compound & system & method & remark & segregation energy from a substitutional site in bulk Mo (negative if bound) (most stable site) [eV] \\
\hline
Cr-decorated bcc Mo Σ3(110) twist GB & 1 solute atom per 0.84 nm² & RPBE & the same calculation in r2SCAN missed its lab check & -0.05 \\